{"formula": "Co3Al", "sg": "Fm-3m", "case": "(110) facet, thickness t = 4.0 Å", "xc": "r2SCAN", "magnetization M [μB/atom]": 1.18}
{"formula": "VNi5", "sg": "Cmmm", "case": "(100) facet, thickness t = 3.5 Å", "xc": "PBEsol", "DOS within ~0.2 eV of EF [states/eV per atom]": 1.339}
{"formula": "Pt6PdNi8", "sg": "C2/m", "case": "Va_{Ni}^{×} defect (site 1 of 3), calculated in a cell of 30 atoms", "xc": "r2SCAN", "average outward displacement of the defect's nearest neighbors [Å]": -0.022, "max. displacement of host atoms [Å]": 0.037}
{"formula": "Mo2STe3", "sg": "P-6m2", "case": "Va_{Mo}^{×} defect (site 2 of 3), relative to the pure elements, supercell of 36 atoms", "xc": "vdW-DF2", "remark": "doubtful: it includes the strain energy of another functional's geometry", "E_f [eV]": 1.89}
{"formula": "Nb3WMo2", "case": "(001)-oriented film, slab thickness ca. 14 Å, Miller indices {110} referred to the underlying cubic lattice", "xc": "PBEsol", "calculated band gap Eg [eV]": 0.00}
{"formula": "Sr4IrRuO8", "sg": "Cmmm", "xc": "MACE-MPA-0 (machine-learned potential)", "atomic volume [Å³ per atom]": 14.2}
{"formula": "WAg", "sg": "Cmme", "case": "(100) facet, thickness t = 4.7 Å", "xc": "MACE-MPA-0 (machine-learned potential)", "specific surface energy [J/m2]": 1.81}
{"formula": "Au2Sb", "sg": "P6_3/mmc", "xc": "HSE06", "DOS within ~0.2 eV of EF [states/eV per atom]": 0.271}
{"formula": "KMoPO5Cl", "sg": "P4/nmm", "case": "(100) surface, 12.9 Å film", "xc": "HSE06", "⟨dNN⟩ [Å]": 1.801, "distance between the top and bottom atomic planes of the slab [Å]": 12.01, "minimum interatomic distance [Å]": 1.477}
{"formula": "Mg2Al2Se5", "sg": "P-3m1", "case": "freestanding sheet, number of layers: 2", "xc": "rVV10", "VBM depth below vacuum [eV]": 5.01}
{"formula": "AgCd2GaO4", "sg": "I-42m", "xc": "r2SCAN", "atomic volume [Å³ per atom]": 14.8}
{"formula": "fluorite-type PtSn2", "sg": "Fm-3m", "case": "Ni_{Pt} defect, substitution level 1/8", "xc": "BEEF-vdW", "substitution energy [eV]": 0.82}